Calculations on AgCd2InSe4 (silver cadmium indium selenide) (I-42m, tetragonal) with DFT-HSE06 yield a calculated minimum direct band gap of 1.19 eV.

With DFT-HSE06, we obtain for paraelectric SBT (I4/mmm, tetragonal) a calculated minimum direct band gap of 4.18 eV. As measured, SrBi2Ta2O9 (Cmc21) has a band gap of 3.94 eV (photoconductivity).

With DFT-HSE06, we obtain for lanthanum gallium garnet (Ia-3d, cubic) a calculated minimum direct band gap of 4.77 eV.

Calculations on ScGa(BO3)2 (R-3, rhombohedral) with DFT-HSE06 yield a calculated minimum direct band gap of 6.68 eV, a calculated electronic band gap E_g with SOC included of 6.51 eV, a mass density of 4.16 g cm⁻³ and a formation energy ΔE_cp relative to the most competing phases of 3 meV per atom.

With DFT-HSE06, we obtain for ordered AgIn0.5Ga0.5S2 (I-4, tetragonal) a calculated minimum direct band gap of 1.86 eV.

With DFT-HSE06, we obtain for ordered Al2CSe0.5S0.5 (I-4, tetragonal) a calculated minimum direct band gap of 2.29 eV.

With DFT-r2SCAN, we obtain for ordered Sr0.5Ca0.5O2 (P4/mmm, tetragonal) a calculated minimum direct band gap of 3.46 eV.

With r2SCAN+U, we obtain for SrNi4O8 (C2/m) a calculated minimum direct band gap of 0.94 eV.

With HSE06+D3, we obtain for K4HgP2 (potassium mercury phosphide) (R-3m, rhombohedral) a calculated minimum direct band gap of 1.88 eV, a calculated electronic band gap E_g with SOC included of 1.79 eV, a mass density of 2.97 g cm⁻³ and a formation energy ΔE_cp relative to the most competing phases of -38 meV per atom.

With DFT-HSE06, we obtain for ZnInAsTe (Pmn21, orthorhombic) a calculated minimum direct band gap of 1.13 eV, a calculated electronic band gap E_g with SOC included of 0.93 eV, a mass density of 5.53 g cm⁻³ and a formation energy ΔE_cp relative to the most competing phases of 11 meV per atom.

With DFT-HSE06, we obtain for NaLaSe4 (sodium lanthanum selenide) (P4/nbm, tetragonal) a calculated minimum direct band gap of 2.18 eV.

Calculations on magnesium sulphate (Cmcm, orthorhombic) with DFT-HSE06 yield a calculated minimum direct band gap of 8.04 eV.